Compound, System, Theory, Remark, "In 1s binding energy shift in the initial-state approximation, relative to the In mean in the pristine film [eV]", Defect-induced initial-state shift in the In 1s binding energy of the same atom [eV]
low-density non-crystalline InGaZnO₄ (mass density 5.53 g/cm³), "In atom (with a share of the trapped electrons; neighbours O at 2.14, 2.21, 2.30 and 2.42 Å; nearest metal Zn at 2.61 Å; 4.13 Å from the defect) at an O vacancy holding one H (charge -1; as H on metal; the missing O was bonded to 1 Ga and 2 Zn; nearest metals Ga at 1.6 Å, Zn at 2.4 Å, Zn at 2.8 Å, Zn at 3.3 Å and Ga at 3.3 Å)", r2SCAN, "not checked against measurements; a learned potential made the glass; metals trap two of the electrons, and in HSE06 such forms are almost never as stable as charge +1; without the cell's charged background, about 0.2 eV higher per unit of positive charge; with the core hole its sign may differ", 0.47, -0.42